Computed values

baddeleyite (ZrO$_{2}$), substitutional chromium on the zirconium site (CrZr), charge -2, spin 2, about C1 symmetry, nucleus: Zr with 7 O at 2.05 to 2.32 Å, 3.52 Å from the atom with the most spin by PBEsol on HSE06 geometries (remark: hardly checked against measurements for such a metal; the isotropic part is numerically unsure by about 3 MHz; the isotropic part lacks core polarization) → isotropic hyperfine parameter a for zirconium-91 -0.99 MHz